DFT results

- Ba1 Fe1 K1 Mn1 O9 P1 V1 (C2/m): r²SCAN+U compression modulus 52 GPa
- VTcO3 (R3c): DFT-r2SCAN compression modulus 211 GPa
- Mn1 O3 V1 (Cc): r²SCAN+U compression modulus 157 GPa
- C1 Cr1 Nb1 (P4/nmm): DFT-r2SCAN compression modulus 177 GPa
- Fe1 O6 Ti2 (P4<sub>2</sub>/mnm): r²SCAN+U compression modulus 198 GPa
- Co1 Cs2 O3 (Cmcm): DFT-r2SCAN compression modulus 36 GPa
- Fe1 Si1 Ta4 (P4/mcc): DFT-r2SCAN compression modulus 219 GPa
- Au2 C9 Ta11 (R3m): DFT-r2SCAN compression modulus 279 GPa